{"formula": "the reaction MoCp2* + H* → Mo(Cp)* + CpH* on Mo(110)", "xc": "RPBE//rev-vdW-DF2", "remark": "this method puts whole depositions too far uphill", "energy of reaction with all species adsorbed separately [eV]": 0.78}
{"formula": "surface reaction HCO* → CH* + O* on the Si-terminated IrSi(011) surface (axes b < a < c)", "xc": "RPBE//rev-vdW-DF2", "remark": "not checked against measurements", "energy of reaction with all species adsorbed separately [eV]": 1.14}
{"formula": "the reaction AlH(CH3)Cl* → Al(CH3)Cl* + H* on Al-terminated Al3Ti(110)", "xc": "r²SCAN+rVV10//rev-vdW-DF2", "remark": "this method puts whole depositions too far uphill", "energy of reaction with all species adsorbed separately [eV]": 0.01}
{"formula": "loss of one N atom from adsorbed CH2N to the Cu(111) surface, leaving CH2* and N*", "xc": "optB88-vdW//rev-vdW-DF2", "remark": "not checked against measurements", "energy of reaction with all species adsorbed separately [eV]": 1.94}
{"formula": "loss of one F atom from adsorbed CFO to the Ir(111) surface, leaving CO* and F*", "xc": "optB88-vdW//rev-vdW-DF2", "remark": "not checked against measurements", "energy of reaction with all species adsorbed separately [eV]": -0.73}
{"formula": "TiCl4* → TiCl3* + Cl* on N/Ti-terminated TiN(100)", "xc": "optB88-vdW//rev-vdW-DF2", "remark": "this method puts whole depositions too far uphill", "energy of reaction with all species adsorbed separately [eV]": 0.92}
{"formula": "bimolecular surface reaction of RuCl(CO)3 and AlH3Cl adsorbates to RuHCl(CO)3 and AlH2Cl adsorbates on the (0001) face of ruthenium", "xc": "r²SCAN+rVV10//rev-vdW-DF2", "remark": "this method puts whole depositions too far uphill; a ligand is bound by another atom than usual", "energy of reaction with all species adsorbed separately [eV]": 0.62}
{"formula": "CH2NH(ads) → CH2(ads) + NH(ads) on W(110)", "xc": "rev-vdW-DF2", "remark": "not checked against measurements", "energy of reaction with all species adsorbed separately [eV]": -1.15}